compound; system; method; remark; reaction energy (from the separated reactants to the adsorbed products) [eV]
a-HfO₂ (F coverage: 6.7 nm⁻²); "reaction MoO2Cl2 → MoO2Cl* + Cl* at a full inhibitor layer of (dimethylamino)trimethylsilane (bound by SiMe3(NMe2) + F* → C2H6N* + SiC3H9F; 2.5 per nm²), A = 1.19 nm² per cell"; ωB97M-V//r2SCAN+rVV10; "not checked against measurements; one patch of a glass that a learned potential made; the slab has a lower form"; -1.33